Calculated properties

Q: What does r²SCAN+U give for tetragonal Pb2TiVO6 [I4mm]?
A: The shear modulus is 46 GPa and the Young's modulus is 113 GPa.

Q: What does r2SCAN give for KCoO2 [I-42d]?
A: The largest altermagnetic splitting is 0.05 eV and the lead of the best altermagnetic order over the best other is 144.3 meV per magnetic atom.

Q: What does r²SCAN+rVV10 give for Mn(OH)Cl [P63mc]?
A: The volume is 13.2 Å³/atom.

Task: estimate the QSGW result for CsRbAu2 [Fm-3m].
Answer: least direct gap by QSGW 3.38 eV